PW (space group P-6m2) by r2SCAN => 450 nm reflectance 41 %, 550 nm reflectance 43 %, 633 nm reflectance 47 %, 650 nm reflectance 47 %
NiTi (space group I4/mmm) by r2SCAN => PDOS(E_F) of titanium 3d orbitals per eV per atom of Ti 1.17, PDOS(E_F) of nickel 3d orbitals per eV per atom of Ni 0.55
F3OP (space group P-3m1) by r2SCAN+rVV10 => conduction-band density-of-states effective mass 0.64 m_0, effective density of states in the conduction band at 300 K 1.3e+19 per cm³, energy separation between the two lowest conduction bands 3.02 eV, hole effective mass m_p* 38 m_0, density of states effective mass of holes 26 m_0, valence band effective density of states N_v at 300 K 3.4e+21 per cm³
Fe3Mg2Sn (space group R-3m), 119Sn Mössbauer spectroscopy by r2SCAN => Sn IS vs. CaSnO3 or SnO2 1.60 mm/s, nuclear quadrupole splitting of Sn 1.44 mm/s, zz component of the Sn electric-field-gradient tensor in its principal axis system -17.4 ×10²¹ V/m², Sn-site field-gradient asymmetry parameter 0.00
C15H13NO4 (space group P-1) by r2SCAN+rVV10 => energy above the convex hull 165 meV/atom, cohesive energy E_c 5.20 eV per atom, calculated density 1.54 g/cm^3
Pb5SnSe6 (space group C2/m) by r2SCAN+rVV10 => conduction-band density-of-states effective mass 0.32 m_0, effective density of states in the conduction band at 300 K 4.5e+18 per cm³, energy separation between the two lowest conduction bands 0.86 eV, hole effective mass m_p* 0.13 m_0, density of states effective mass of holes 0.16 m_0, valence band effective density of states N_v at 300 K 1.6e+18 per cm³
HfRh8Sb2 (space group Immm) by r2SCAN => intraband plasma frequency 2.58 eV, root mean square (RMS) electron velocity on the Fermi surface 2.45 ×10⁵ m/s, figure of merit ρ_0λ 20.9 ×10⁻¹⁶ Ω m², lowest Drude plasma frequency 2.32 eV, largest principal plasma frequency 2.86 eV, product of bulk resistivity and mean free path (ρ_0λ) along the optimal axis 18.0 ×10⁻¹⁶ Ω m²
Cs2F5ORbV (space group I4mm) by r2SCAN+U => electron effective mass 9.30 m_0